[SOGGA] rhombohedral Pt-Zn-Cu compound PtZn₂Cu₄ (R3m): density of states within about 0.2 eV of the Fermi level = 0.349 states/eV per atom